Ag3Sn in I4/mmm, Cd substituting for Ag (site 1 of 2), 1 in 24
functional: r²SCAN
substitution energy E_sub: 0.15 eV